La3Pt3Bi4 intermetallic (I-43d, no. 220) by DFT-r2SCAN => bulk modulus 79 GPa
beryllium manganese aluminum oxide (BeMnAl2O6) (Pmn21, no. 31) by r²SCAN+U => bulk modulus 217 GPa
calcium neodymium aluminum oxide (CaNdAlO4) (P4/nmm, no. 129) by r²SCAN+rVV10 => bulk modulus 175 GPa
cobalt manganese sulfide (Co2MnS6) (Pnnm, no. 58) by DFT-PBE => bulk modulus 135 GPa
K3Au3Bi2 intermetallic (R-3m, no. 166) by r²SCAN+rVV10 => bulk modulus 24 GPa
Li2Th2CAs2 (R-3m) by DFT-r2SCAN => bulk modulus 75 GPa
B2 IrY (Pm-3m, no. 221), no spin by DFT-r2SCAN => bulk modulus 140 GPa
cesium barium tantalum oxide (Cs2BaTa2O7) (I4/mmm, no. 139) by DFT-r2SCAN => bulk modulus 69 GPa
L10 IrMn (P4/mmm, no. 123) by DFT-PBE => bulk modulus 236 GPa
tungsten cobalt silicide (WCoSi) (Imma, no. 74) by DFT-r2SCAN => bulk modulus 307 GPa
gadolinium ytterbium thorium silicide (GdYbTh2Si8) (P6/mmm, no. 191) by DFT-r2SCAN => bulk modulus 95 GPa
samarium rhenium manganese boride (Sm2ReMnB4) (P21/m, no. 11) by DFT-r2SCAN => bulk modulus 147 GPa